* BiAsSe3 (R3m): r²SCAN+rVV10 volume per atom 26.0 A^3/atom
* Ni4CoO5 (I4/m): r²SCAN+U volume per atom 9.2 A^3/atom
* AgHg2Te2I (Cmc21): r²SCAN density ρ 6.87 g/cc, formation energy with respect to competing phases 8 meV/atom, cohesive energy 1.83 eV atom⁻¹
* GeCl2 (C2/c): rev-vdW-DF2 volume per atom 28.0 A^3/atom
* RaAu (Pm-3m): GGA-PBEsol net spin moment 0.00 μB per atom
* TiSnO4 (P2/c), gap: HSE06, wavelength: 589, thickness: 500: r²SCAN with independent particles and HSE06's gap, at 589 nm sub-direct-gap refractive index n(589 nm) 2.23, Δn at 589 nm (for hν < direct Eg) 0.064
* MgBe2Cl6 (C2/c): HSE06 theoretical band gap 6.95 eV
* Ba3InSe4Cl (I4/mcm): HSE06 theoretical direct gap Eg^dir 3.37 eV